r²SCAN gives KTi2Si4O12 (C2/m) a formation energy per atom of -3.04 eV/atom.
r²SCAN predicts that Sc<sub>2</sub>Hf<sub>4</sub>TaN<sub>8</sub> (No. 139) has a formation energy per atom of -1.89 eV/atom.
r2SCAN+rVV10 gives Cs2GeSb2 (Ibam) a formation energy per atom of -0.46 eV/atom.
HSE06+D3 predicts that YBiO<sub>4</sub> (No. 15) has a formation energy per atom of -2.12 eV/atom.
r²SCAN gives Lu15In4TiN20 (R3m) a formation energy per atom of -1.61 eV/atom.
r2SCANh gives Sr<sub>16</sub>Ag<sub>2</sub>Zr<sub>3</sub>Ti<sub>11</sub>O<sub>48</sub> (No. 1) a formation energy per atom of -3.19 eV/atom.
r²SCAN predicts that Zr<sub>4</sub>AlC<sub>2</sub> (No. 63) has a formation energy per atom of -0.73 eV/atom.
r²SCAN predicts that Mg<sub>3</sub>Be<sub>8</sub>Al<sub>6</sub>Ge<sub>2</sub>N<sub>16</sub> (No. 164) has a formation energy per atom of -1.03 eV/atom.
r²SCAN gives MoAlSi (I4mm) a formation energy per atom of -0.31 eV/atom.
r²SCAN predicts that lead zirconate (PbZrO<sub>3</sub>) (No. 62) has a formation energy per atom of -2.70 eV/atom.
r2SCAN+rVV10 predicts that Be<sub>2</sub>AlSbTe<sub>2</sub> (No. 186) has a formation energy per atom of -0.32 eV/atom.
r²SCAN predicts that Hf<sub>9</sub>AlSi<sub>4</sub> (No. 140) has a formation energy per atom of -0.68 eV/atom.
r2SCAN+D4 gives Pt<sub>5</sub>Te<sub>6</sub> (No. 166) a formation energy per atom of -0.40 eV/atom.
SCAN gives Li<sub>3</sub>Mg<sub>2</sub>Zn<sub>2</sub>NbS<sub>8</sub> (No. 81) a formation energy per atom of -1.26 eV/atom.
r²SCAN predicts that NaCuZnSiS<sub>4</sub> (No. 82) has a formation energy per atom of -0.88 eV/atom.
r²SCAN predicts that Zr<sub>2</sub>N (No. 141) has a formation energy per atom of -1.38 eV/atom.
r²SCAN gives Mo<sub>4</sub>Sb<sub>2</sub>O<sub>17</sub> (No. 2) a formation energy per atom of -1.85 eV/atom.
r²SCAN predicts that V<sub>10</sub>FeAl (No. 164) has a formation energy per atom of -0.09 eV/atom.
HSEsol gives Sr4Ti3GeO12 (P4/m) a formation energy per atom of -3.16 eV/atom.
HSE06 gives RbCuSc2Zr2F16 (P-1, #2) a formation energy per atom of -3.66 eV/atom.
r²SCAN gives cesium hexafluoroarsenate (CsAsF<sub>6</sub>) (No. 148) a formation energy per atom of -2.64 eV/atom.
r2SCANh predicts that CaZnO<sub>2</sub> (No. 62) has a formation energy per atom of -2.40 eV/atom.
r2SCANh predicts that Zn<sub>8</sub>Ge<sub>6</sub>IrTaO<sub>24</sub> (No. 2) has a formation energy per atom of -1.72 eV/atom.
r²SCAN predicts that AgSc<sub>3</sub>S<sub>4</sub>Cl<sub>2</sub> (No. 1) has a formation energy per atom of -1.94 eV/atom.
r²SCAN gives Tl<sub>31</sub>In(P<sub>2</sub>O<sub>7</sub>)<sub>8</sub> (No. 143) a formation energy per atom of -1.79 eV/atom.
r²SCAN gives Lu<sub>3</sub>ScO<sub>6</sub> (No. 12) a formation energy per atom of -3.65 eV/atom.
r²SCAN gives Hf<sub>3</sub>AlSi<sub>2</sub> (No. 63) a formation energy per atom of -0.74 eV/atom.
HSEsol predicts that Mg<sub>7</sub>Be<sub>15</sub>In<sub>2</sub>Te<sub>24</sub> (No. 1) has a formation energy per atom of -0.56 eV/atom.
r²SCAN predicts that Sc<sub>17</sub>Co<sub>15</sub> (No. 225) has a formation energy per atom of -0.24 eV/atom.
r²SCAN gives Li<sub>2</sub>Fe<sub>3</sub>Ir<sub>8</sub>Al<sub>3</sub> (No. 221) a formation energy per atom of -0.53 eV/atom.
r²SCAN gives W<sub>2</sub>P (No. 62) a formation energy per atom of -0.23 eV/atom.
r²SCAN gives AgMg2InS4 (Cm) a formation energy per atom of -1.09 eV/atom.